{"compound": "Pd2NiTe6", "space_group": "P-31m", "system": "(10-10) slab, 17.9 Å film", "method": "r²SCAN+rVV10", "E_vac − EF [eV]": 4.8}
{"compound": "CaZrO3", "space_group": "R-3", "system": "(10-11) slab, 9.2 Å film", "method": "HSE12s", "calculated band gap [eV]": 5.1}
{"compound": "CdZn5S2Se4", "space_group": "P1", "system": "Ag on the Zn site (site 5 of 5), 1 in 10", "method": "HSE06", "calculated widest band gap in the vicinity of the Fermi level [eV]": 2.099, "calculated gap between the highest occupied and lowest unoccupied levels [eV]": 0.000}
{"compound": "Rh5Zn", "space_group": "P4/mmm", "method": "r²SCAN+D3(BJ)-ATM", "E_form [eV per atom]": -0.1}
{"compound": "CdMnBr4", "space_group": "R-3m", "system": "Ga on the Mn site, 1 in 4", "method": "BEEF-vdW", "remark": "doubtful: the moment doesn't fit the electron count, so bands are partly filled on this k-mesh", "total magnetic moment per cell [Bohr magnetons]": 14.23, "maximum site-projected spin moment [Bohr magnetons]": 4.462}
{"compound": "Nb4AlB", "space_group": "P4/mcc", "system": "(101) slab, 3.9 Å film", "method": "HSE12", "calculated band gap [eV]": 0.0}
{"compound": "Cu4Hg2Si2Te3S5", "space_group": "Pm", "method": "PBEsol", "mean atomic volume [A^3/atom]": 22}
{"compound": "HfSiO4", "space_group": "I41/amd", "system": "In on the Si site, 1 in 8", "method": "r2SCAN", "unit-cell edge length a [angstrom]": 6.605, "unit-cell parameter c [angstrom]": 6.107, "doped-site bond distance d_avg, averaged over the 4 nearest neighbours [angstrom]": 1.968, "ΔV_atom/V_atom [%]": 3.000}
{"compound": "Sc8GaB18", "space_group": "C2/c", "system": "middle pair", "method": "HSE06", "remark": "doubtful: it includes the strain energy of another functional's geometry", "E(pair) − E(isolated defects) [eV]": 0.027}
{"compound": "Hf2CN4", "space_group": "P-3m1", "system": "(10-11) slab, 11.3 Å film", "method": "r²SCAN+D3(BJ)-ATM", "γ_surf [J m-2]": 1.2}
{"compound": "Ra2CdBi2", "space_group": "C2/c", "system": "Li on the Cd site, 1 in 6", "method": "PBEsol", "energy of substitution [eV]": -0.3}
{"compound": "ZrCrGe", "space_group": "P31m", "method": "PBEsol+DMFT", "long-time d-shell moment in the paramagnet (maximum over sites) [Bohr magnetons]": 2.254, "instantaneous d-shell moment (maximum over sites) [Bohr magnetons]": 2.950}